DFT results

IrSi [Pnma], titanium diffusion via vacancies, Ir-substitutional, in a pair with V_Ir, axes chosen so that c > a > b, rich limits at Δμ_i = 0 or zero vacancy formation energy, whichever is reached first, without other compounds / DFT-r2SCAN (remark: this method missed its lab check; an upper bound; diffusion in real samples may be far faster) / Q with thermal equilibrium vacancies (Ir-rich limit): 4.86 eV / Q with thermal equilibrium vacancies (Si-rich limit): 3.40 eV
NbC [Fm-3m], titanium diffusion via vacancies, Nb-substitutional, in a pair with V_Nb, rich limits at Δμ_i = 0 or zero vacancy formation energy, whichever is reached first, without other compounds / optB86b-vdW on r2SCAN geometries (remark: the same calculation in r2SCAN missed its lab check; diffusion in real samples may be far faster) / Q with thermal equilibrium vacancies (Nb-rich limit): 8.65 eV / Q with thermal equilibrium vacancies (C-rich limit): 8.53 eV
CuAl2 [I4/mcm], yttrium diffusion via vacancies, Al-substitutional, in a pair with V_Al, rich limits at Δμ_i = 0 or zero vacancy formation energy, whichever is reached first, without other compounds / DFT-r2SCAN (remark: this method missed its lab check; an upper bound; diffusion in real samples may be far faster) / Q with thermal equilibrium vacancies (Cu-rich limit): 1.69 eV / Q with thermal equilibrium vacancies (Al-rich limit): 1.93 eV
Ta2AlC [P63/mmc], calcium diffusion via vacancies, from substitutional Ca on the Al sublattice plus an Al vacancy, the most stable pair having Ca on an Ta site / PBEsol on r2SCAN geometries (remark: the same calculation in r2SCAN missed its lab check; an upper bound; diffusion in real samples may be far faster) / diffusion activation energy at the equilibrium vacancy concentration, bulk Al reference: 3.82 eV
TaN [P-62m], platinum diffusion via vacancies, Ta-substitutional, in a pair with V_Ta, rich limits at Δμ_i = 0 or zero vacancy formation energy, whichever is reached first, without other compounds / optB86b-vdW on r2SCAN geometries (remark: the same calculation in r2SCAN missed its lab check; may not be converged with the cell's size; diffusion in real samples may be far faster) / Q with thermal equilibrium vacancies (Ta-rich limit): 6.36 eV / Q with thermal equilibrium vacancies (N-rich limit): 3.68 eV
Ru2Al3 [I4/mmm], bismuth diffusion via vacancies, starting pair Bi_Ru–V_Ru, lowest pair with Bi at Al's site, elemental or spontaneous-vacancy rich limits, no competing compounds / DFT-r2SCAN (remark: this method missed its lab check; an upper bound; diffusion in real samples may be far faster) / Q with thermal equilibrium vacancies (Ru-rich limit): 5.57 eV / Q with thermal equilibrium vacancies (Al-rich limit): 3.66 eV
HfC [Fm-3m], cobalt diffusion via vacancies, Hf-substitutional, in a pair with V_Hf, rich limits at Δμ_i = 0 or zero vacancy formation energy, whichever is reached first, without other compounds / RPBE on r2SCAN geometries (remark: the same calculation in r2SCAN missed its lab check; a lower path may be missing; diffusion in real samples may be far faster) / Q with thermal equilibrium vacancies (Hf-rich limit): 9.63 eV / Q with thermal equilibrium vacancies (C-rich limit): 8.51 eV
MoC [P-6m2], Au migration by the vacancy mechanism, on Mo's site, paired with a vacancy of Mo, rich limits set by the pure elements or spontaneous vacancies, ignoring other compounds / DFT-r2SCAN (remark: this method missed its lab check; diffusion in real samples may be far faster) / Q with thermal equilibrium vacancies (Mo-rich limit): 8.48 eV / Q with thermal equilibrium vacancies (C-rich limit): 8.05 eV
PtAl2 [Fm-3m], W migration by the vacancy mechanism, on Al's site, paired with a vacancy of Al, rich limits set by the pure elements or spontaneous vacancies, ignoring other compounds / RPBE on r2SCAN geometries (remark: the same calculation in r2SCAN missed its lab check; diffusion in real samples may be far faster) / Q with thermal equilibrium vacancies (Pt-rich limit): 2.33 eV / Q with thermal equilibrium vacancies (Al-rich limit): 3.65 eV
TiSi2 [Fddd], Co migration by the vacancy mechanism, starting from Co on Si's site and a vacancy of Si, whose lowest pair has Co moved to Ti's site, axes a < b < c, rich limits set by the pure elements or spontaneous vacancies, ignoring other compounds / RPBE on r2SCAN geometries (remark: the same calculation in r2SCAN missed its lab check; an upper bound; diffusion in real samples may be far faster) / Q with thermal equilibrium vacancies (Ti-rich limit): 1.87 eV / Q with thermal equilibrium vacancies (Si-rich limit): 2.64 eV
Nb2N [P-31m], platinum diffusion via vacancies, Nb-substitutional, in a pair with V_Nb, rich limits at Δμ_i = 0 or zero vacancy formation energy, whichever is reached first, without other compounds / DFT-r2SCAN (remark: this method missed its lab check; diffusion in real samples may be far faster) / Q with thermal equilibrium vacancies (Nb-rich limit): 5.78 eV / Q with thermal equilibrium vacancies (N-rich limit): 4.20 eV
V2AlC [P63/mmc], zinc diffusion via vacancies, on the Al sublattice, in a pair with one Al vacancy / RPBE on r2SCAN geometries (remark: the same calculation in r2SCAN missed its lab check; diffusion in real samples may be far faster) / diffusion activation energy at the equilibrium vacancy concentration, bulk Al reference: 3.44 eV
VN [P-6m2], gold diffusion via vacancies, at a V lattice site with a paired V vacancy, rich limits bounded by the pure elements or by spontaneously forming vacancies, no competing compounds included / DFT-r2SCAN (remark: this method missed its lab check; a structure wasn't relaxed in its final electronic state; diffusion in real samples may be far faster) / Q with thermal equilibrium vacancies (V-rich limit): 6.81 eV / Q with thermal equilibrium vacancies (N-rich limit): 4.10 eV
CoSi2 [Fm-3m], gallium diffusion via vacancies, Si-substitutional, in a pair with V_Si, rich limits at Δμ_i = 0 or zero vacancy formation energy, whichever is reached first, without other compounds / PBEsol on r2SCAN geometries (remark: the same calculation in r2SCAN missed its lab check; a structure wasn't relaxed in its final electronic state; a saddle isn't fully relaxed; an upper bound; diffusion in real samples may be far faster) / Q with thermal equilibrium vacancies (Co-rich limit): 3.23 eV / Q with thermal equilibrium vacancies (Si-rich limit): 4.10 eV
RhAl [Pm-3m], titanium diffusion via vacancies, Al-substitutional, in a pair with V_Al, rich limits at Δμ_i = 0 or zero vacancy formation energy, whichever is reached first, without other compounds / optB86b-vdW on r2SCAN geometries (remark: the same calculation in r2SCAN missed its lab check; diffusion in real samples may be far faster) / Q with thermal equilibrium vacancies (Rh-rich limit): 2.61 eV / Q with thermal equilibrium vacancies (Al-rich limit): 4.34 eV
NbAl3 [I4/mmm], Ti migration by the vacancy mechanism, on Al's site, paired with a vacancy of Al, rich limits set by the pure elements or spontaneous vacancies, ignoring other compounds / PBEsol on r2SCAN geometries (remark: the same calculation in r2SCAN missed its lab check; an upper bound; diffusion in real samples may be far faster) / Q with thermal equilibrium vacancies (Nb-rich limit): 2.78 eV / Q with thermal equilibrium vacancies (Al-rich limit): 3.35 eV